formula  symmetry  system  method  remark  result
silicon (001) (clean, 2x1 reconstruction)  -  band of the umbrella of CH3 bonded to Si (one mode per cell) at the reacting site after the step SiH3CH3(g) → SiH2CH3* + H* (at the two atoms of one dimer (bare Si and bare Ge)), supercell cross-section 2.4 nm²  rev-vdW-DF2  not checked against measurements; the product may have lower forms  infrared intensity (per cell, field normal to the surface) 0.2 km/mol
reaction WOF4(g) + 5 SiH2I2(g) → WSi2(s) + 2 SiF2(g) + SiO(g) + 10 HI(g)  -  -  RPBE//rev-vdW-DF2  this method missed its lab check, putting depositions too far uphill  electronic reaction energy 6.87 eV; reaction free energy with each gas at 1 bar (200 °C) 2.00 eV; reaction free energy with each gas at 1 bar (300 °C) 1.10 eV; reaction free energy with each gas at 1 bar (400 °C) 0.20 eV
Sn-doped t-HfO2 (P42/nmc, 6.25% Sn on cation sites)  -  +2% biaxial strain relative to the polar phase's (111) plane, lowest-energy orientation for this phase, one Hf30Sn2O64 SQS cell  PBEsol  the same calculation in r2SCAN+rVV10 missed its lab check; the tetragonal cell is distorted, and is tetragonal only on average  mean static permittivity (at fixed strain) 40.6; static permittivity normal to the film (at fixed strain, with its fourfold axis at about 55° to the film's normal) 27.1; lowest principal static permittivity (at fixed strain) 18.3; middle principal static permittivity (at fixed strain) 33.5; highest principal static permittivity (at fixed strain) 70.1
reaction Ti(N(CH3)2)2(NH)Cl2* → Ti(N(CH3)2)2Cl2* + NH* on N/Ti-terminated TiN(100)  -  -  harmonic transition-state theory on optB88-vdW//rev-vdW-DF2  the same calculation in rev-vdW-DF2 missed its lab check on barriers  log10 of the forward rate constant in s⁻¹ (200 °C) -9.7; log10 of the forward rate constant in s⁻¹ (300 °C) -5.7; log10 of the forward rate constant in s⁻¹ (400 °C) -2.9; log10 of the backward rate constant in s⁻¹ (300 °C, per site at unit coverages) 2.4
gas-phase dissociative electron attachment e⁻ + SiH3CH2SiH2Me → SiH3CH2SiH2⁻ + CH3  -  parent molecule: 1,3-disilabutane  B2GP-PLYP-D3(BJ)//ωB97X-D3(BJ)  not checked against measurements  thermochemical threshold energy at 0 K 2.40 eV
the gas-phase dissociative ionization e⁻ + Si(CH2tBu)(OMe)3 → Si(CH2tBu)(OMe)2⁺ + OCH3 + 2 e⁻  -  -  B2GP-PLYP-D3(BJ)//ωB97X-D3(BJ)  not checked against measurements  thermochemical threshold energy at 0 K 10.81 eV
SiC  P63mc  single Shockley stacking fault (1SSF) (4,2) on the (0001) plane, 6H polytype, Zhdanov notation read towards the Si face, 2% biaxial tensile strain in the plane  HSE06 on r2SCAN geometries  -  step in an electron's potential energy across the fault (going towards the cation face) -0.002 eV
gaseous BBr3(OMe2)  -  name: tribromo(dimethyl ether)boron  ωB97M-V//ωB97X-D3(BJ)  -  Br 4p share of the extra electron's orbital in the fragmented anion 99 %; root-mean-square radius of the extra electron's orbital in the fragmented anion 2.3 Å
Ru (0001), bare  -  reaction [C6H5N]H* + Hf(OtBu)4 → [C6H5N]Hf(OtBu)3* + tBuOH (Hf(OtBu)4 = tetrakis(tert-butoxo)hafnium) at a full inhibitor layer of aniline (bound by aniline → C6H6N* + ½ H2; 1.9 per nm²), simulation cell cross-section 1.57 nm²  r2SCAN+rVV10  not checked against measurements  transition-state energy (relative to the separated reactants) -0.62 eV; activation barrier (from the adsorbed state) 0.70 eV; reaction energy (from the separated reactants to the adsorbed products) -1.17 eV; reaction energy (from the separated reactants to the separated products) -0.37 eV
Co  Fm-3m  free-standing 0.61 nm diameter [110] nanowire, 7 atoms per repeat, 300 K, current along the wire  r2SCAN on rescaled PBEsol geometries  not checked against measurements; a lower magnetic state may have been missed  ballistic conductance (Fermi level shifted by -0.2 eV) 5.82 G₀; ballistic conductance (Fermi level shifted by -0.1 eV) 5.24 G₀; ballistic conductance (Fermi level shifted by +0.1 eV) 6.00 G₀; ballistic conductance (Fermi level shifted by +0.2 eV) 6.57 G₀
fluorinated monoclinic HfO2(-111) surface with 18.3 F atoms per nm²  -  one impact of a neutral 5 eV F atom, incident along the normal, on a line that passes 1.14 Å from F 1.0 Å above the top and 1.30 Å from Hf 0.5 Å below the top, slab at 0 K  r2SCAN molecular dynamics  the total energy wasn't well conserved; one trajectory, not a mean  kinetic energy of the atoms that stay (at the run's end, after 238 fs) 2.67 eV; gain in potential energy (at the run's end, after 238 fs) 1.59 eV; energy carried off by the damping that stands for the surrounding solid (at the run's end, after 238 fs) 1.01 eV
C6H6* → cyclo[CCHCHCHCHCH]* + H* on the Rh(211) surface  -  -  RPBE//rev-vdW-DF2  -  activation barrier from the adsorbed reactant 1.29 eV; energy of the transition state relative to the gas-phase reactant 0.31 eV
Ni3Sn  Pmmn  r2SCAN structure, axes a < c < b  HSE06  -  mean Fermi velocity 6.44 ×10⁵ m/s
amorphous In2O3  -  In atom (with a share of the trapped electrons; neighbours O at 2.14, 2.14, 2.16 and 2.45 Å; nearest metal In at 2.88 Å; 3.1 Å from the defect) at interstitial H (charge -1; as a hydroxyl; nearest metals In at 2.4 Å, In at 2.5 Å, In at 2.6 Å, In at 2.8 Å and In at 3.1 Å)  HSE06 ΔSCF on r2SCAN geometries  not checked against measurements; a learned potential made the glass; the structure isn't a minimum in HSE06; metals trap two of the electrons, and in HSE06 such forms are almost never as stable as charge +1; includes a lasting rearrangement of the glass; without the cell's charged background, about 0.2 eV higher per unit of positive charge  core-level In 3d binding-energy shift (relative to its element's mean in the defect-free film) 0.02 eV
clean Ge-terminated Si(001)-(2×1)  -  reaction Al (second layer) + Ge (top layer) → Al (top layer) + Ge (second layer) (direct exchange between the top two layers; the two bonded atoms swap places directly, with no adatom or vacancy to help), periodic surface cell, 2.36 nm²  HSE06-D3(BJ)//r2SCAN+rVV10  not checked against measurements; its electronic state is in doubt  reaction energy -0.31 eV
Hf adatom on the Si-terminated C49 HfSi2(021) surface  -  most stable of the surface-atom displacements tried in the original surface cell  RPBE  not checked against measurements; uses lower magnetic states in which it wasn't relaxed  effective formation energy (against the bulk, stoichiometric crystal at 300 °C) 2.20 eV
Si(001)-(2×1):H surface, apart from the reacting sites  -  reaction SiH2Cl2(g) → SiHCl2* + H* (dissociative adsorption; SiHCl2 goes to the Ge atom and H to the Si atom) at the two atoms of one dimer (bare Si and bare Ge), periodic surface cell, 2.36 nm²  HSE06-D3(BJ)//r2SCAN+rVV10  r2SCAN+rVV10 missed its lab check on barriers  activation barrier (from the adsorbed state) 0.20 eV; transition-state energy (relative to the separated reactants) -0.33 eV; reverse barrier 2.03 eV; overall barrier (largest rise from any state to a later one) 0.20 eV
P-doped amorphous SiO2 (PSG) with eight Si atoms for every P atom (simulation cell Si32P4O74)  -  reaction P-O + H2 → P-H + H-O of one molecule with one P-O bond, for cleavage of an individual 1.55 Å P–O bond chosen for a low-lying transition state, target P bearing 4 O, departing O shared by 1 P and 1 Si, bridging angle 147°  r2SCAN+rVV10  not checked against measurements; the glass is a bond-switching model  energy of the molecule beside the bond before it reacts (relative to the free gas and the empty glass) -0.03 eV
amorphous In-Ga-Zn-O (In:Ga:Zn = 2:1:2)  -  O atom (neighbours In at 2.08 Å (which has 5 O), Ga at 2.11 Å (5 O), In at 2.18 Å (5 O), In at 2.25 Å (6 O)), melt-quench model no. 3, without defects  HSE06 ΔSCF on r2SCAN geometries  not checked against measurements; a learned potential made the glass  core-level O 1s binding-energy shift (relative to its element's mean in the defect-free film) -0.14 eV
amorphous In-Ga-Zn oxide (In:Ga:Zn = 1:2:1)  -  O atom (bonded to 2 In and 2 Ga at 1.98 to 2.26 Å), defect-free, quenched sample 1  LAK on r2SCAN geometries  such values missed their lab check; a learned potential made the glass  quadrupole coupling C_Q of ¹⁷O -2.37 MHz
β-Si3N4  P63/m  Sb on N's site, on the N site with 3 Si neighbours at a mean 1.74 Å, net spin 1 μB at charge +3 and 0 μB at charge +2, in a metastable form at charge +2  HSE06  it has rearranged away from the named sites  mass-weighted displacement ΔQ between the charge states (+3/+2) 2.08 amu^½ Å; largest displacement of an atom between the charge states (+3/+2) 0.16 Å
SiO2(101) (α-cristobalite, 4.9 single silanols/nm²)  -  band of the Hf-N stretch of N bonded to two C and Hf (mixed with the rock of CH3 bonded to N; the 2nd highest in wavenumber of 3 such; one mode per cell) at the reacting site after the step O-H* + Hf(NEtMe)4 → O-Hf(NEtMe)3* + HNEtMe, supercell cross-section 1.6 nm²  rev-vdW-DF2  not checked against measurements; the product may have lower forms  infrared intensity (per cell, field normal to the surface) 1.9 km/mol
organosilicate glass (SiCOH) with one methyl group to three Si (modelled as Si30C10O55H30)  -  one HCl molecule, at one cell's bottleneck, centred 1.02 Å from the nearest atom of the undisturbed glass, closest contact H to O 1.89 Å  r2SCAN+rVV10  not checked against measurements; the glass is a bond-switching model  barrier to permeation (highest point of the easiest path through the glass, relative to the free gas) 0.44 eV; barrier to diffusion (highest point of the easiest path through the glass, relative to the lowest site) 0.90 eV; zero-point correction to the barrier to permeation 0.06 eV
gas-phase dissociative ionization e⁻ + Mo(iPrCp) → Mo⁺ + iPrCp + 2 e⁻  -  -  B2GP-PLYP-D3(BJ)//ωB97X-D3(BJ)  not checked against measurements  thermochemical threshold energy at 0 K 9.41 eV
bare (111)-oriented copper surface  -  Cl atom (bonded to Mo, and to Cu of the surface; one of 2 alike) of intact adsorbed MoCl5, adsorbate coverage of 1.14 per nm²  PBEsol ΔSCF on r2SCAN+rVV10 geometries  not checked against measurements; may include a change of magnetic state  core-level Cl 2p3/2 binding-energy shift (relative to Cl bonded to H in gaseous HCl, after adding the adsorbate-free surface's work function) -4.06 eV
gas-phase reaction SnH3(NH2) → SnH3 + NH2  -  -  PBE0-D3(BJ)  -  Sn-N distance to the leaving ligand in the reactant 2.036 Å; total Wiberg-Mayer bond order to the leaving ligand 0.87; relaxed force constant of the bond that breaks 259 N/m; Bader charge on the leaving ligand in the reactant -0.53 e; electronic dissociation energy to unrelaxed fragments 316 kJ/mol
B2 NiAl  Pm-3m  W on Ni's site  r2SCAN  not checked against measurements  relaxation volume 8.9 Å³; slope of the formation energy with tensile biaxial strain in the (001) plane -70 meV/%; slope of the formation energy with tensile strain under uniaxial stress along [100] -21 meV/%
interstitial H in amorphous In-Zn oxide (In:Zn = 1:5)  -  150-atom sample no. 6  HSE06 (relaxed in HSE06)  a learned potential made the glass; the activation energy is too high, to judge by measurements; the highest saddle's energy is only estimated  long-range migration barrier from the deepest site (charge +1) 1.03 eV
HCOOH(a) → HCOO(a) + H(a) on the Ir(111) surface with a preadsorbed fluorine density of 11.6 atoms/nm²  -  cell cross-section 1.03 nm^2  harmonic transition-state theory on optB88-vdW//rev-vdW-DF2  the same calculation in rev-vdW-DF2 missed its lab check on clean surfaces' barriers; the barrier may be too high, as the path starts above the reactants' lowest state; any barrier to entering the layer is left out  log10 of the reaction probability per collision from the gas (300 °C, if the layer doesn't block it) 0.0
amorphous InGaZnO4 (cooled at 3 K/ps)  -  Ga atom (bonded to 4 O; 2.63 Å from the defect) at an O vacancy holding one H (charge +1; as H on metal; the missing O was bonded to 2 Ga and 2 Zn; nearest metals Zn at 1.6 Å, Zn at 2.2 Å, Ga at 2.3 Å, Ga at 2.6 Å and Ga at 3.5 Å)  r2SCAN  not checked against measurements; a learned potential made the glass; without the cell's charged background, about 0.2 eV higher per unit of positive charge; with the core hole its sign may differ  initial-state Ga 1s binding-energy shift (relative to its element's mean in the defect-free film) 0.11 eV; initial-state Ga 1s binding-energy shift (relative to the same atom without the defect) 0.08 eV
gas-phase dissociative ionization e⁻ + SeCl(SMe) → SeCl + SMe⁺ + 2 e⁻  -  -  CCSD(T)//ωB97X-D3(BJ)  not checked against measurements  thermochemical threshold energy at 0 K 11.64 eV
HfZrO4  Pc  platinum replacing hafnium (PtHf), total magnetic moment 0 μB for q = -2 and 1 μB for q = -3, metastable configuration at q = -2  HISS  it has rearranged away from the named sites; one charge is never the lowest (negative U); the host also self-traps holes; such values missed their lab check  emission width at 0 K (hole capture at charge -3) 0.55 eV